Relaxed structures from a DFT study of AlBrI2 adsorbed on Al-terminated D023-ZrAl3(110)

They can include metastable forms and reference structures, such as a clean host or a free molecule. Learned potentials proposed many of the starting structures, and made any amorphous part.

A slab (Al67BrI2Zr18), relaxed in rev-vdW-DF2 with the first 48 atoms held:
88
Lattice="12.1265 0 0 -0.2084 12.1247 0 0 0 25" pbc="T T F"
Al 6.063 0 6
Al 0.993 1.01 6
Al 8.05 2.021 6
Al 2.979 3.031 6
Al 10.036 4.042 6
Al 4.966 5.052 6
Al -0.104 6.062 6
Al 6.952 7.073 6
Al 1.882 8.083 6
Al 8.938 9.094 6
Al 3.869 10.104 6
Al 10.925 11.114 6
Al 3.529 0.505 7.417
Zr 10.662 1.439 7.417
Zr 5.437 2.602 7.417
Al 0.444 3.537 7.417
Al 7.502 4.546 7.417
Zr 2.508 5.481 7.417
Zr 9.41 6.644 7.417
Al 4.416 7.579 7.417
Al 11.474 8.588 7.417
Zr 6.481 9.523 7.417
Zr 1.256 10.685 7.417
Al 8.389 11.62 7.417
Al 6.063 0 8.834
Al 0.993 1.01 8.834
Al 8.05 2.021 8.834
Al 2.979 3.031 8.834
Al 10.036 4.042 8.834
Al 4.966 5.052 8.834
Al -0.104 6.062 8.834
Al 6.952 7.073 8.834
Al 1.882 8.083 8.834
Al 8.938 9.094 8.834
Al 3.869 10.104 8.834
Al 10.925 11.114 8.834
Zr 3.451 0.581 10.25
Al 10.584 1.516 10.25
Al 5.515 2.525 10.25
Zr 0.522 3.46 10.25
Zr 7.423 4.623 10.25
Al 2.43 5.558 10.25
Al 9.488 6.567 10.25
Zr 4.495 7.502 10.25
Zr 11.396 8.665 10.25
Al 6.403 9.599 10.25
Al 1.334 10.608 10.25
Zr 8.467 11.543 10.25
Al 6.067 0.001 11.584
Al 8.05 2.033 11.599
Al 10.026 4.037 11.566
Al -0.103 6.055 11.59
Al 1.884 8.084 11.587
Al 3.867 10.099 11.585
Al 1.004 1.022 11.703
Al 2.985 3.034 11.682
Al 4.988 5.07 11.723
Al 6.934 7.051 11.725
Al 8.934 9.086 11.679
Al 10.911 11.102 11.705
Zr 5.453 2.588 13.042
Zr 2.507 5.502 13.039
Zr 9.424 6.62 13.046
Zr 6.459 9.527 13.041
Zr 10.651 1.449 13.087
Zr 1.257 10.688 13.06
Al 0.544 3.463 13.344
Al 3.465 0.578 13.417
Al 7.467 4.575 13.407
Al 4.48 7.516 13.416
Al 11.406 8.64 13.401
Al 8.449 11.546 13.375
Al 10.081 4.063 14.213
Al -0.087 6.062 14.245
Al 1.881 8.092 14.244
Al 3.858 10.108 14.241
Al 5.838 12.116 14.233
Al 8.004 2.012 14.335
Al 3.005 3.065 14.466
Al 4.997 5.06 14.545
Al 6.94 7.044 14.546
Al 8.903 9.062 14.451
Al 1.025 0.994 14.579
Al 10.969 11.062 14.581
Al 10.546 1.403 15.872
Br 10.277 11.182 17.01
I 8.49 2.437 17.219
I 0.715 1.982 17.258

A slab (Al67BrI2Zr18), relaxed in rev-vdW-DF2 with the first 48 atoms held:
88
Lattice="12.1265 0 0 -0.2084 12.1247 0 0 0 25" pbc="T T F"
Al 6.063 0 6
Al 0.993 1.01 6
Al 8.05 2.021 6
Al 2.979 3.031 6
Al 10.036 4.042 6
Al 4.966 5.052 6
Al -0.104 6.062 6
Al 6.952 7.073 6
Al 1.882 8.083 6
Al 8.938 9.094 6
Al 3.869 10.104 6
Al 10.925 11.114 6
Al 3.529 0.505 7.417
Zr 10.662 1.439 7.417
Zr 5.437 2.602 7.417
Al 0.444 3.537 7.417
Al 7.502 4.546 7.417
Zr 2.508 5.481 7.417
Zr 9.41 6.644 7.417
Al 4.416 7.579 7.417
Al 11.474 8.588 7.417
Zr 6.481 9.523 7.417
Zr 1.256 10.685 7.417
Al 8.389 11.62 7.417
Al 6.063 0 8.834
Al 0.993 1.01 8.834
Al 8.05 2.021 8.834
Al 2.979 3.031 8.834
Al 10.036 4.042 8.834
Al 4.966 5.052 8.834
Al -0.104 6.062 8.834
Al 6.952 7.073 8.834
Al 1.882 8.083 8.834
Al 8.938 9.094 8.834
Al 3.869 10.104 8.834
Al 10.925 11.114 8.834
Zr 3.451 0.581 10.25
Al 10.584 1.516 10.25
Al 5.515 2.525 10.25
Zr 0.522 3.46 10.25
Zr 7.423 4.623 10.25
Al 2.43 5.558 10.25
Al 9.488 6.567 10.25
Zr 4.495 7.502 10.25
Zr 11.396 8.665 10.25
Al 6.403 9.599 10.25
Al 1.334 10.608 10.25
Zr 8.467 11.543 10.25
Al 8.047 2.034 11.591
Al 10.03 4.036 11.584
Al 12.021 6.064 11.59
Al 1.883 8.086 11.588
Al 3.869 10.099 11.586
Al 5.863 12.122 11.582
Al 1.007 1.022 11.708
Al 2.98 3.03 11.695
Al 4.984 5.068 11.722
Al 6.937 7.056 11.73
Al 8.944 9.1 11.694
Al 10.909 11.098 11.704
Zr 5.452 2.585 13.041
Zr 2.501 5.502 13.049
Zr 9.421 6.631 13.049
Zr 6.463 9.524 13.045
Zr 10.648 1.459 13.071
Zr 1.259 10.693 13.061
Al 11.387 8.663 13.343
Al 8.449 11.534 13.331
Al 3.484 0.564 13.406
Al 0.547 3.468 13.361
Al 7.461 4.574 13.417
Al 4.474 7.518 13.413
Al 10.065 4.096 14.225
Al -0.094 6.081 14.248
Al 1.869 8.099 14.248
Al 3.862 10.101 14.238
Al 5.841 12.105 14.232
Al 7.978 1.993 14.322
Al 3.008 3.043 14.486
Al 4.988 5.058 14.54
Al 1.064 0.997 14.602
Al 6.932 7.043 14.552
Al 8.876 9.031 14.568
Al 11.013 11.153 14.567
Al 10.588 1.688 15.755
I 9.964 10.106 16.891
Br 0.398 1.627 17.21
I 8.47 2.032 17.276

A slab (Al67BrI2Zr18), relaxed in rev-vdW-DF2 with the first 48 atoms held:
88
Lattice="12.1265 0 0 -0.2084 12.1247 0 0 0 25" pbc="T T F"
Al 6.063 0 6
Al 0.993 1.01 6
Al 8.05 2.021 6
Al 2.979 3.031 6
Al 10.036 4.042 6
Al 4.966 5.052 6
Al -0.104 6.062 6
Al 6.952 7.073 6
Al 1.882 8.083 6
Al 8.938 9.094 6
Al 3.869 10.104 6
Al 10.925 11.114 6
Al 3.529 0.505 7.417
Zr 10.662 1.439 7.417
Zr 5.437 2.602 7.417
Al 0.444 3.537 7.417
Al 7.502 4.546 7.417
Zr 2.508 5.481 7.417
Zr 9.41 6.644 7.417
Al 4.416 7.579 7.417
Al 11.474 8.588 7.417
Zr 6.481 9.523 7.417
Zr 1.256 10.685 7.417
Al 8.389 11.62 7.417
Al 6.063 0 8.834
Al 0.993 1.01 8.834
Al 8.05 2.021 8.834
Al 2.979 3.031 8.834
Al 10.036 4.042 8.834
Al 4.966 5.052 8.834
Al -0.104 6.062 8.834
Al 6.952 7.073 8.834
Al 1.882 8.083 8.834
Al 8.938 9.094 8.834
Al 3.869 10.104 8.834
Al 10.925 11.114 8.834
Zr 3.451 0.581 10.25
Al 10.584 1.516 10.25
Al 5.515 2.525 10.25
Zr 0.522 3.46 10.25
Zr 7.423 4.623 10.25
Al 2.43 5.558 10.25
Al 9.488 6.567 10.25
Zr 4.495 7.502 10.25
Zr 11.396 8.665 10.25
Al 6.403 9.599 10.25
Al 1.334 10.608 10.25
Zr 8.467 11.543 10.25
Al 8.05 2.021 11.561
Al 10.036 4.043 11.6
Al 12.019 6.059 11.596
Al 1.87 8.087 11.57
Al 3.869 10.106 11.586
Al 5.851 12.121 11.583
Al 1.006 1.029 11.721
Al 2.959 3.018 11.722
Al 4.966 5.056 11.701
Al 6.944 7.055 11.708
Al 8.957 9.101 11.712
Al 10.913 11.102 11.714
Zr 10.647 1.443 13.039
Zr 5.439 2.585 13.043
Zr 2.491 5.502 13.05
Zr 1.272 10.688 13.042
Zr 9.421 6.626 13.09
Zr 6.493 9.511 13.051
Al 11.439 8.648 13.339
Al 3.46 0.574 13.426
Al 0.47 3.512 13.444
Al 7.429 4.6 13.395
Al 4.492 7.506 13.427
Al 8.456 11.554 13.389
Al 8.031 1.977 14.199
Al 1.91 8.113 14.219
Al 3.882 10.109 14.24
Al 5.852 12.102 14.235
Al 10.006 3.967 14.338
Al -0.064 6.128 14.336
Al 0.987 1.034 14.542
Al 2.956 3.031 14.543
Al 4.949 5.032 14.5
Al 8.947 9.122 14.521
Al 10.924 11.098 14.534
Al 6.934 7.117 14.641
Al 9.515 6.385 15.886
Br 9.587 4.043 16.852
I 11.754 7.076 17.171
I 7.359 7.149 17.426

A slab (Al67BrI2Zr18), relaxed in rev-vdW-DF2 with the first 48 atoms held:
88
Lattice="12.1265 0 0 -0.2084 12.1247 0 0 0 25" pbc="T T F"
Al 6.063 0 6
Al 0.993 1.01 6
Al 8.05 2.021 6
Al 2.979 3.031 6
Al 10.036 4.042 6
Al 4.966 5.052 6
Al -0.104 6.062 6
Al 6.952 7.073 6
Al 1.882 8.083 6
Al 8.938 9.094 6
Al 3.869 10.104 6
Al 10.925 11.114 6
Al 3.529 0.505 7.417
Zr 10.662 1.439 7.417
Zr 5.437 2.602 7.417
Al 0.444 3.537 7.417
Al 7.502 4.546 7.417
Zr 2.508 5.481 7.417
Zr 9.41 6.644 7.417
Al 4.416 7.579 7.417
Al 11.474 8.588 7.417
Zr 6.481 9.523 7.417
Zr 1.256 10.685 7.417
Al 8.389 11.62 7.417
Al 6.063 0 8.834
Al 0.993 1.01 8.834
Al 8.05 2.021 8.834
Al 2.979 3.031 8.834
Al 10.036 4.042 8.834
Al 4.966 5.052 8.834
Al -0.104 6.062 8.834
Al 6.952 7.073 8.834
Al 1.882 8.083 8.834
Al 8.938 9.094 8.834
Al 3.869 10.104 8.834
Al 10.925 11.114 8.834
Zr 3.451 0.581 10.25
Al 10.584 1.516 10.25
Al 5.515 2.525 10.25
Zr 0.522 3.46 10.25
Zr 7.423 4.623 10.25
Al 2.43 5.558 10.25
Al 9.488 6.567 10.25
Zr 4.495 7.502 10.25
Zr 11.396 8.665 10.25
Al 6.403 9.599 10.25
Al 1.334 10.608 10.25
Zr 8.467 11.543 10.25
Al 8.053 2.022 11.588
Al 10.032 4.042 11.586
Al 12.02 6.071 11.583
Al 1.896 8.082 11.594
Al 3.863 10.098 11.584
Al 5.856 12.123 11.59
Al 1.004 1.024 11.707
Al 2.979 3.032 11.693
Al 4.981 5.072 11.722
Al 6.936 7.058 11.73
Al 8.945 9.099 11.695
Al 10.909 11.098 11.704
Zr 5.458 2.595 13.048
Zr 2.49 5.496 13.046
Zr 9.412 6.625 13.045
Zr 6.468 9.534 13.05
Zr 10.669 1.442 13.06
Zr 1.276 10.671 13.068
Al 11.389 8.645 13.327
Al 8.466 11.534 13.345
Al 3.458 0.605 13.357
Al 0.504 3.492 13.402
Al 7.441 4.602 13.412
Al 4.443 7.54 13.421
Al 6.082 0.012 14.248
Al 8.065 2.008 14.248
Al 10.033 4.035 14.237
Al 12.001 6.045 14.233
Al 3.924 10.139 14.224
Al 1.849 8.007 14.329
Al 2.992 3.057 14.483
Al 4.973 5.073 14.54
Al 0.979 1.078 14.596
Al 6.924 7.051 14.55
Al 8.879 9.028 14.569
Al 10.968 11.204 14.571
Al 1.504 10.57 15.752
I 9.944 10.129 16.891
Br 1.752 8.54 17.032
I 1.695 0.478 17.441

A slab (Al67BrI2Zr18), relaxed in rev-vdW-DF2 with the first 48 atoms held:
88
Lattice="12.1265 0 0 -0.2084 12.1247 0 0 0 25" pbc="T T F"
Al 6.063 0 6
Al 0.993 1.01 6
Al 8.05 2.021 6
Al 2.979 3.031 6
Al 10.036 4.042 6
Al 4.966 5.052 6
Al -0.104 6.062 6
Al 6.952 7.073 6
Al 1.882 8.083 6
Al 8.938 9.094 6
Al 3.869 10.104 6
Al 10.925 11.114 6
Al 3.529 0.505 7.417
Zr 10.662 1.439 7.417
Zr 5.437 2.602 7.417
Al 0.444 3.537 7.417
Al 7.502 4.546 7.417
Zr 2.508 5.481 7.417
Zr 9.41 6.644 7.417
Al 4.416 7.579 7.417
Al 11.474 8.588 7.417
Zr 6.481 9.523 7.417
Zr 1.256 10.685 7.417
Al 8.389 11.62 7.417
Al 6.063 0 8.834
Al 0.993 1.01 8.834
Al 8.05 2.021 8.834
Al 2.979 3.031 8.834
Al 10.036 4.042 8.834
Al 4.966 5.052 8.834
Al -0.104 6.062 8.834
Al 6.952 7.073 8.834
Al 1.882 8.083 8.834
Al 8.938 9.094 8.834
Al 3.869 10.104 8.834
Al 10.925 11.114 8.834
Zr 3.451 0.581 10.25
Al 10.584 1.516 10.25
Al 5.515 2.525 10.25
Zr 0.522 3.46 10.25
Zr 7.423 4.623 10.25
Al 2.43 5.558 10.25
Al 9.488 6.567 10.25
Zr 4.495 7.502 10.25
Zr 11.396 8.665 10.25
Al 6.403 9.599 10.25
Al 1.334 10.608 10.25
Zr 8.467 11.543 10.25
Al 6.064 0.002 11.599
Al 8.046 2.017 11.596
Al 10.024 4.045 11.57
Al -0.104 6.064 11.586
Al 1.879 8.079 11.583
Al 3.869 10.105 11.561
Al 0.993 1.014 11.7
Al 2.972 3.014 11.708
Al 4.984 5.059 11.712
Al 6.94 7.06 11.715
Al 8.95 9.112 11.721
Al 10.904 11.101 11.722
Zr 9.425 6.647 13.041
Zr 6.465 9.527 13.04
Zr 1.258 10.667 13.043
Zr 10.644 1.459 13.051
Zr 5.448 2.584 13.09
Zr 2.52 5.47 13.051
Al 7.466 4.606 13.337
Al 3.456 0.56 13.397
Al 0.518 3.463 13.427
Al 4.483 7.513 13.39
Al 11.405 8.656 13.426
Al 8.417 11.593 13.446
Al 10.065 4.071 14.218
Al -0.091 6.067 14.239
Al 1.878 8.06 14.234
Al 3.849 10.06 14.199
Al 8.091 2.087 14.334
Al 5.825 12.049 14.336
Al 0.975 0.989 14.499
Al 4.973 5.081 14.521
Al 6.95 7.055 14.533
Al 8.932 9.115 14.542
Al 10.902 11.113 14.543
Al 2.958 3.074 14.639
Al 5.537 2.346 15.885
Br 5.625 0.01 16.858
I 7.758 3.065 17.18
I 3.367 3.092 17.422
